Computed values

| Compound | Space group | Case | Theory | Result | experiment |
|---|---|---|---|---|---|
| Na6LiAuS4 (sodium lithium gold sulfide) | C2/m, No. 12 | - | PBE | E_form -1.04 eV/atom | - |
| NbSnS4 | Cmmm | - | PBEsol | DOS near EF (about ±0.2 eV) 0.327 states/eV per atom | - |
| MgZnSi2O6 | R3 | - | HSE06@PBE | calculated min. direct gap 6.762 eV | - |
| B2 IK | - | +2.4% biaxial strain in the (110) plane, other dimensions held | GW (G0W0@LDA) | calculated energy gap 5.10 eV | unstrained IK (Fm-3m): band gap = 6.3 eV (direct) |